Formula & System & Functional & Remark & Segregation energy from a substitutional site in bulk RuAl (negative if bound) (most stable site) [eV] \\
\hline
RuAl (CsCl prototype), Σ5 (210)[001] symmetric tilt GB, W on Al site & 1.19 nm² per solute atom & r2SCAN & not checked against measurements & 0.17 \\
Ni_Ru substitution at the metastable configuration of the coincidence-site-lattice interface between RuAl(110) and O-terminated α-quartz SiO$_{2}$(0001) & 1 solute per 1.26 nm², 10:6 surface unit cell match, twist angle 0°, SiO$_{2}$ strain 1.1% and -1% & PBEsol & not checked against measurements; an idealized interface, with no sites tried inside the SiO2; the partner has distorted; the clean interface may be only metastable; the interface was relaxed in a higher electronic state; the solute relaxes over 1 Å off that site & -0.38 \\